[r2SCAN+rVV10] nitrosyl fluoride (210) in Pnma: surface energy = 0.1 J/m²
[r2SCAN+rVV10] Co2NiCaO6 (11-21) in P-31m, no spin (remark: may be polar): surface energy = 1.7 J/m²
[r2SCAN] Mn2Co4InSn in R-3m, (10-11) surface: surface energy = 1.6 J/m²
[r2SCAN] MnNi4Al3 in Im-3m, (111) surface: surface energy = 2.1 J/m²
[r2SCAN] CdNaAs (100) in Pbca: surface energy = 0.5 J/m²
[r2SCAN] AlIrSi6 (10-17) in R-3m: surface energy = 1.4 J/m²
[r2SCAN+rVV10] Fe2RuTe3Se3 in Pmn21, (310) surface, no spin: surface energy = 0.9 J/m²
[r2SCAN+rVV10] MgBa3Te2S3 (0001) in P63/m (remark: perhaps lowered by a distortion): surface energy = 0.5 J/m²
[r2SCAN] Y2H3F in Pn-3m, (221) surface: surface energy = 0.8 J/m²
[r2SCAN+rVV10] HgAgRbTe2 (210) in Pnma (remark: perhaps lowered by a distortion): surface energy = 0.4 J/m²
[r2SCAN] AlMgPS (01-18) in R3m: surface energy = 0.8 J/m²
[r2SCAN] γ-tellurium(IV) oxide (110): surface energy = 0.4 J/m²